[RPBE-D3//r2SCAN+rVV10] HfCp2Me2 adsorbed on amorphous Al2O3 with 7.2 OH per nm², coverage 0.90 per nm², intact (remark: not checked against measurements; one small patch, and a learned potential made the glass; the surface is metastable, as it has a lower form): adsorption energy, negative when adsorption is favourable = -1.00 eV
[DFT (r2SCAN)] N occupying the oxygen site in a-InGaZnO₄ cooled from the melt at 3 K/ps, at an O site originally bonded to Zn at 1.97 Å, In at 2.10 Å, In at 2.27 Å, In at 2.45 Å (remark: a learned potential made the glass; not checked against measurements, and a related check on crystals missed; one site in one model): transition level ε(1+/1-) measured from the VBM = 0.89 eV
[harmonic transition-state theory on rev-vdW-DF2] CH₃OH* + F* -> CH₃O* + HF* on Mo (110) (remark: this method missed its lab check on barriers): log₁₀(k_−1/s⁻¹), reverse step, per site with θ = 1 for each reacting adsorbate, T = 300 °C = 9.6
[DFT-PBEsol] O diffusion along the symmetrical [1-10] tilt boundary (Σ = 3, (111) boundary plane) in face-centred cubic Rh (remark: the same calculation in r2SCAN missed its lab check): energy change on segregation from the lowest-energy site in bulk Rh (negative if energetically favourable) = -0.03 eV
[r2SCAN on r2SCAN+rVV10 geometries] clean W(110), reacted O3 (split into 3 × O (on W)), coverage 0.88 per nm² (remark: other products may be lower): WF after adsorption = 4.95 eV
[hybrid DFT (HSE06)] α-Bi₂Rh, r2SCAN structure, axes b < a < c: ρλ (constant λ, from direction-averaged σ) = 63.3 ×10⁻¹⁶ Ω m²
[r2SCAN-D4/SMD//B3LYP-D4] cleavage of the Ge–O bond by aqueous OH⁻ in the GeCl(OH)₂-OGeH₃ cluster model of GeO₂, 3 further explicit waters, etchant at 1 mol/L, associative path (remark: this method missed its lab check): reactant-complex free energy at 25 °C, referenced to the free reactants = -24.5 kJ/mol, Gibbs energy change at 25 °C on going from the separated reactants to transition state 1 (Ge-O formation accompanied by 2 H transfers) = 4.5 kJ/mol, Gibbs free energy of the first intermediate (adduct) relative to the separated reactants at 25 °C = -48.4 kJ/mol, Gibbs energy ΔG at 25 °C of transition state 2 (2 hydrogen transfers) referenced to infinitely separated reactants = -1.6 kJ/mol, ΔG(separated reactants → adduct Int2) at 25 °C = -0.7 kJ/mol, ΔG(TS3, Ge–O cleavage) vs. separated reactants at 25 °C = 7.8 kJ/mol
[ωB97M-V//r2SCAN+rVV10 with a CCSD(T) cluster correction] Si(111), with one H on each top Si atom, etch step (*Si)SiH(OH)2 + HF(g) + H2O(g) → *SiH + H2O(g) + SiHF(OH)2(g) (HF breaking the last Si-Si back bond, with H2O as the proton's relay), 1.15 nm² cell (remark: not checked against measurements): co-adsorption energy of both molecules before reaction (negative if bound) = -0.93 eV, ΔE_rxn (separated reactants → separated products) = -1.39 eV, reaction energy from the separated reactants to the adsorbed products, before desorption = -1.90 eV, desorption energy (E_des) of both product molecules = 0.51 eV
[rev-vdW-DF2] bare (111) surface of Cu₂O, ordered monolayer of the thiol C2H6S (R-SH → RS* + H*, R = ethyl, H* on a surface anion), 3.23 molecules per nm², 1 per cell (remark: this kind of calculation missed its lab check; a non-stoichiometric surface may be more stable; includes a rearrangement of the surface): ML thickness (top atom of uncoated substrate to top atom of film, leaving out H) = 2.8 Å
[LC-ωPBE-D3(BJ)/SMD//B3LYP-D4] H₃PO₄-assisted Si-O hydrolysis step in aqueous etching of SiO₂ (modeled by the Si(OSiH₃)(OH)F-OSiH₃ cluster), 3 further explicit waters, etchant at 1 mol/L, associative path (remark: this method missed its lab check): Gibbs energy of activation at 25 °C taken as the largest increase from the reactants or any preceding minimum = 66.0 kJ/mol, log10 of the Eyring rate constant per bond (s⁻¹) at 25 °C and 1 M etchant = 1.2
[r2SCAN+rVV10] model native oxide of Mo: a-MoO₃, 4.1 OH nm⁻², reaction butanal → butanal* (bound by its C and its O), 1.46 nm² cell (remark: this method missed its lab check on barriers; a lower path may exist; one patch of a glass that a learned potential made): surface reaction barrier starting from the adsorbed state = 1.12 eV, transition-state energy relative to the separated reactants = 0.05 eV
[scalar-relativistic r2SCAN] single gas-phase pair of neutral Ar and Os atoms, lowest electronic state found, spin-unrestricted: S² expectation value at an internuclear distance of 2.2 Å = 6.01, S² expectation value at an internuclear distance of 2.4 Å = 6.01, S² expectation value at an internuclear distance of 2.6 Å = 6.01, S² expectation value at an internuclear distance of 2.8 Å = 6.01, S² expectation value at an internuclear distance of 3 Å = 6.02, S² expectation value at an internuclear distance of 3.25 Å = 6.02
[HSE06//r2SCAN+rVV10] originally adsorbate-free β-Si₃N₄(10-10) with 3.0 × 10¹⁴ N atoms/cm² each replaced by 3 F, reaction N(surface) + 3 HF(g) → 3 F(surface) + NH3(g), 1.32 nm² cell (remark: not checked against measurements; a rebuilt layer, which a real surface needn't reach): average reaction energy from zero to this coverage = -6.10 eV, ΔEr averaged over the coverage interval starting at 2.3 nm⁻² and ending at this coverage = -2.82 eV
[hybrid DFT (HSE06)] Si2N2O in Cmc21, O on N's site next to a vacancy of Si, charge 0, spin 1/2, about C1 symmetry, nucleus: N with 1 N at 1.39 Å and 2 Si at 1.85 to 1.93 Å, with the most spin: a_iso(¹⁴N) = 27.2 MHz, nitrogen-14 anisotropic hyperfine parameter (A∥ − a)/2 = 29.1 MHz, ¹⁴N nuclear quadrupole coupling constant = 3.78 MHz, asymmetry parameter η = 0.74, net spin within the atom's Voronoi cell = 0.545 electrons, integrated s spin density inside the atomic PAW sphere = 0.016 electrons
[hybrid DFT (HSE06)] wurtzite AlN in P63mc, N on Al's site, charge -3, spin 1/2, about C1 symmetry, nucleus: Al with 4 N at 1.81 to 1.90 Å, 2.89 Å from the atom with the most spin (remark: the isotropic part lacks core polarization): ²⁷Al isotropic hyperfine coupling constant = -18.0 MHz, b(²⁷Al) = (A∥ − A_iso)/2 = 1.11 MHz
[r2SCAN-D4/SMD//B3LYP-D4 with no outer waters] the aqueous equilibrium [Mg(H2O)6]²⁺ + HPO4²⁻ ⇌ [Mg(HPO4)(H2O)5] + H2O, ligand, in any protonation state: phosphate (remark: the same calculation in ωB97M-V/SMD missed its lab check; the method's mean absolute error on like measurements is 8.8 log units): log K for binding at 25 °C = 12.0
[B3LYP-D4/C-PCM with 12 explicit outer waters] [Hg(C₃H₄N₂)(H₂O)₅]²⁺ in aqueous solution, octahedral, singlet, ligand bound by 1 ring N, protonated at ring N; ligand, in any protonation state: imidazole: average Hg–N(ring) bond length = 2.117 Å, average Hg–Ow bond distance = 2.585 Å, number of H-bonds donated by the solute to the outer waters = 11, number of hydrogen bonds accepted from outer-sphere water molecules = 4
[ωB97M-V/SMD//B3LYP-D4 with 12 explicit outer waters] [RuF₄(OH)(H₂O)]²⁻ in aqueous solution, octahedral, doublet: net IAO charge on the outer-sphere waters = -0.52 e
[TASK] defect complex of an oxygen vacancy and an added hydrogen atom near the a-Al₂O₃/a-In₃GaZn₂O₈ heterointerface, 2.6 Å into the amorphous In3GaZn2O8 from interface 1 (remark: one site in one model; one charge is only metastable; the glass itself may hold the carrier; the passivant doesn't stay bonded at the defect; includes a wider rearrangement of the stack; its depth differs with its charge; the same calculation in HSE06 missed its lab check): thermodynamic charge-state transition energy (+3/+2) measured from the valence band top of amorphous In₃GaZn₂O₈ = 2.22 eV
[a mean-field microkinetic model on optB88-vdW//rev-vdW-DF2 (worse than guessing on published processes)] thermal ALD of Al3Ta on Al-terminated Al3Ta(110) from TaBr5, then Al(C2H5)3, doses: 10 Pa for 2 s then 100 Pa for 10 s, with 5 s purges (remark: this model missed its lab check; saturation is unsure, as dense layers rebuild the surface; the cycles deposit an excess of the co-reactant's metal, off the film's composition; the amount may depend on the film's assumed reach; the co-reactant alone keeps depositing its own metal): net number of Al atoms deposited per unit area per cycle at 300 °C = 4700 atoms/nm², net number of Ta atoms deposited per unit area per cycle at 300 °C = 8.6 atoms/nm², net number of Al atoms deposited per unit area per cycle at 400 °C = 85000 atoms/nm², net number of Ta atoms deposited per unit area per cycle at 400 °C = 15 atoms/nm²
[harmonic transition-state theory on r2SCAN+rVV10//rev-vdW-DF2] the reaction SiCl3CH3* → CH3* + SiCl3* on Ni(111) (remark: the same calculation in rev-vdW-DF2 missed its lab check on barriers; the path may rise further; only an estimate, as no saddle converged; further bonds break past the saddle): log10 of the forward rate constant in s⁻¹ at 200 °C = 9.0, log10 of the forward rate constant in s⁻¹ at 300 °C = 9.5, log10 of the forward rate constant in s⁻¹ at 400 °C = 9.8, log₁₀(k_−1/s⁻¹), reverse step, per site with θ = 1 for each reacting adsorbate, T = 300 °C = 2.3, log10 of the reactive uptake coefficient per gas-surface collision at T = 300 °C = -1.4
[DFT-PBEsol] (101) surface of α-cristobalite SiO₂ with 4.9 Q³ silanols/nm², band of the Si-O stretch of O bonded to In and Si (one mode per cell) at the reacting site after the step O-H* + InMe3 → O-InMe2* + CH4, 1.6 nm² cell (remark: the product may have lower forms): d_avg of the bonds involved in the stretching mode = 1.607 Å
[ωB97M-V//ωB97X-D3(BJ)] gas-phase dissociative electron attachment e⁻ + SeMe(vinyl) → Se(vinyl)⁻ + CH3 (remark: not checked against measurements): thermochemical onset at 0 K = 0.57 eV
[r2SCAN on r2SCAN+rVV10 geometries] clean Ge(100)-p(2×2) surface with asymmetric dimers, Cl atom (bonded to Ge of the surface; one of 2 alike) of reacted Cl2 (split into 2 × Cl (on Ge)), coverage 0.78 per nm² (remark: other products may be lower): ground-state partial charge on Cl from Bader analysis = -0.55 e, Cl Bader charge (core-hole state, incl. hole charge) = 0.08 e, screening electrons gained by the adsorbate with the core hole (Bader count, which overstates charge transfer) = 0.34, difference between the highest and lowest initial-state Cl 2p3/2 shifts of like atoms = 0.12 eV
[transition-state theory on r2SCAN+rVV10] amorphous Ga2O3, reaction Ga-O + H2O → Ga-OH + H-O of one molecule with one Ga-O bond, at one 1.84 Å bond picked as typical, with the attacked Ga bonded to 5 O, and the leaving O to 3 Ga at angles of 99° and 129° to the bond (remark: not checked against measurements; a learned potential made the glass; other bonds change too; the search is unsure in glasses with a metal; includes the molecule's move from another atom, where it may react more easily; the attacked bond doesn't fully break; no tunnelling or back reaction): log10 of the reaction rate constant k in s⁻¹ at 400 °C, starting from the molecular precursor state beside the bond = 0.0, log10 of the reaction rate constant k in s⁻¹ at 900 °C, starting from the molecular precursor state beside the bond = 5.7
[one-shot HSE06 on r2SCAN+rVV10 orbitals and geometries] free-standing (101) slab of tetragonal (P42/nmc) ZrO₂ with 8 cation layers, indexed on a 3.6 × 3.6 × 5.2 Å cell, bare (remark: not checked against measurements; the k-mesh can miss a band edge): energy from the valence band maximum to the vacuum level (average of both surfaces) = 7.88 eV, electron affinity E_vac − EC (avg. of both sides) = 2.45 eV, calculated bandgap (counting any surface states) = 5.43 eV
[HSE06 on r2SCAN geometries] amorphous indium gallium zinc oxide with an atomic ratio of In:Ga:Zn = 1:3:2, O atom (bonded to 2 Ga and 1 Zn at 1.84 to 1.96 Å), defect-free, quenched sample 1 (remark: such values missed their lab check; a learned potential made the glass; the sign means little, as η is near 1): ¹⁷O QCC (C_Q) = -2.62 MHz
[PBEsol on rescaled r2SCAN geometries] Al₃Sc in Pm-3m, isolated [100] wire in vacuum, 2.16 nm in diameter,, 88 atoms per repeat, as Al66Sc22: DOS at EF = 0.384 states/(eV atom)
[DFT-PBEsol] Zn₀.₆₇Mg₀.₃₃O (wurtzite), Zr content 4.17% of cation sites, compensating cation vacancies 4.17% of cation sites, stress-free, one quasi-random Zn28Mg16Zr2O48 cell, single domain (remark: the same calculation in r2SCAN+rVV10 missed its lab check): piezoelectric tensor component d33 = 28.8 pm/V, piezoelectric tensor component d31 = -11.1 pm/V, piezoelectric tensor component d15 = -8.9 pm/V, film piezoelectric modulus d33,f under substrate clamping, along c = 12.66 pm/V
[DFT (r2SCAN)] amorphous indium gallium zinc oxide with an atomic ratio of In:Ga:Zn = 3:1:2, In atom (bonded to 5 O; 3.28 Å from the defect) at interstitial H (charge -1; as H on metal; nearest metals In at 1.8 Å, Ga at 2.2 Å, Zn at 2.3 Å, In at 3.1 Å and In at 3.3 Å) (remark: not checked against measurements; a learned potential made the glass; usually not the lowest form at this charge; without the cell's charged background, about 0.2 eV higher per unit of positive charge; with the core hole its sign may differ): initial-state In 1s core-level binding energy shift relative to the In average in the defect-free film = 0.24 eV, initial-state contribution to the In 1s binding energy shift, referenced to the same atom with no defect present = -0.11 eV
[r2SCAN+rVV10] one Au atom on free-standing monolayer 1T-HfS2 with one S vacancy in the upper face, at the transition state for passing through (remark: the spin state depends on the k-mesh): local magnetic moment on the Au atom from Hirshfeld partitioning = 0.04 μB, total magnetic moment = 1 μB
[hybrid DFT (HSE06)] monoclinic HfO₂, substitutional Mo on the Hf site (Mo_{Hf}), charge -3, spin 1/2, about C1 symmetry, nucleus: O with 2 Hf at 1.95 to 1.99 Å and 1 Mo at 2.04 Å, 2.04 Å from the atom with the most spin (remark: this charge is never the stable one): isotropic part of the ¹⁷O hyperfine tensor = -2.86 MHz, A_dip(¹⁷O) (A∥ = A_iso + 2A_dip) = -7.95 MHz, nuclear quadrupole coupling constant of ¹⁷O = -2.33 MHz, asymmetry parameter η = 0.74, net spin within the atom's Voronoi cell = 0.048 electrons, Np↑ − Np↓ in the atom's PAW sphere = 0.028 electrons